With rev-vdW-DF2, we obtain for CH3CH2I adsorbed on Rh(111) precovered with 9.9 CO per nm² (1.01 nm² cell) a net charge of the adsorbed species by Bader analysis of 0.52 e, a change in surface work function after adsorption of -1.20 eV and a top harmonic vibrational frequency of the adsorbed species of 3093 cm^-1. With RPBE, we obtain for Sb_2 on θ-TaN(0001) terminated by 1 ML NH at the next N sites (lowest form found, unreacted with the surface) (remark: the same calculation in r2SCAN+rVV10 missed its lab check; an idealized termination) a binding energy per atom relative to isolated adatoms (positive = bound) of 1.28 eV, an adatom detachment energy (one atom, final state an isolated adatom) of 2.57 eV and a cohesive energy per atom of the adsorbed cluster, including its bonding to the surface, vs. free atoms (positive = bound) of 1.46 eV. With HSE06//r2SCAN+rVV10, we obtain for HCl-covered Cu₂O(111) (0.8 HCl/nm², initially bare) (1.24 nm² cell) (remark: a rebuilt layer, which a real surface needn't reach) a surface-modification-induced change in vacuum level relative to the electrostatic potential at the slab center of 0.02 eV. Calculations on an ordered monolayer of the sulfonic acid C18H38O3S (R-SO3H → RSO3* + H*, R = octadecyl, H* on a surface anion) on uncovered (110) surface of TiO₂ with the rutile structure (2.61 molecules per nm², 1 per cell) with rev-vdW-DF2 (remark: sensitive to the slab's thickness) yield a gauche defect count of the molecular tails of 0 per cell, an average number of molecule–surface bonds of 2 per molecule and a mean d(O_mol–Ti_surf) of 2.09 Å. With PBEsol on HSE06 geometries, we obtain for the point defect Coᵢ in α-Al₂O₃ (charge 0, spin 1/2, about C1 symmetry, nucleus: O with 4 Al at 1.84 to 1.94 Å, 2.53 Å from the atom with the most spin) (remark: this charge is never the stable one) a ¹⁷O A_iso of 22.3 MHz, a ¹⁷O anisotropic HFCC A_aniso (A∥ = A_iso + 2A_aniso) of 1.23 MHz, a ¹⁷O NQCC of 2.59 MHz and a Voronoi spin population of the atom of -0.014 electrons. With r2SCAN, we obtain for a Ga atom (with a share of the trapped electrons; neighbours O at 1.90, 1.93 and 1.95 Å; nearest metal Ga at 2.41 Å; 3.92 Å from the defect) at interstitial H (charge -1; as a hydroxyl; nearest metals Zn at 2.5 Å, Ga at 2.5 Å, Ga at 2.6 Å, Ga at 2.6 Å and Ga at 2.8 Å) in amorphous Ga-Zn oxide (Ga:Zn = 5:1) (remark: not checked against measurements; a learned potential made the glass; metals trap two of the electrons; without the cell's charged background, about 0.2 eV higher per unit of positive charge; with the core hole its sign may differ) an initial-state ΔBE(Ga 1s) vs. the Ga mean in the defect-free film of 0.07 eV and a Ga 1s binding energy shift without final-state effects, relative to the same atom in the absence of the defect of 0.18 eV. Calculations on the point defect Pd_In in InAl₃P₄ (space group P-43m, #215) (an ordered alloy) with DD-RSH-CAM yield a minimum Pd–P interatomic distance in charge state +2 of 2.35 Å, a Pd displacement from the ideal lattice site, charge state +2 of 0.07 Å, a minimum Pd–P interatomic distance in charge state +1 of 2.34 Å, a Pd displacement from the ideal lattice site, charge state +1 of 0.17 Å, a minimum Pd–P interatomic distance in charge state -1 of 2.39 Å and a Pd displacement from the ideal lattice site, charge state -1 of 0.15 Å. Calculations on ferroelectric orthorhombic (Pca2_1) ZrO₂(111) sandwiched between short-circuited Ag(111) electrodes (6 cation planes thick, fcc Ag strained to fit the film, abrupt single-domain model, polarization counted from cubic fluorite) with TASK on r2SCAN+rVV10 geometries (remark: the same calculation in r2SCAN+rVV10 missed its lab check; the electrode is strained by up to 6.2%; includes any change in the interface's bonding) yield an electron barrier with polarization pointing away from the electrode minus that with it pointing toward the electrode of 0.55 eV.